Simulation summary

Formula; Symmetry; Theory; Electronic mean free path ℓ at T = 300 K calculated with r²SCAN [nm]
Ni1 Re3; #194; phonons alone in r²SCAN, at 300 K; 14.9